Computed values

According to GGA-PBEsol, ordered Mg<sub>0.5</sub>Hg<sub>0.5</sub>Te [P3m1] has a formation energy of -0.46 eV per atom. According to revPBE+D3(BJ), GaSiSr [Pmna] (superlattice with a 2 + 2 repeat) (remark: doubtful: it includes the strain energy of another functional's geometry) has a formation energy of -0.44 eV per atom.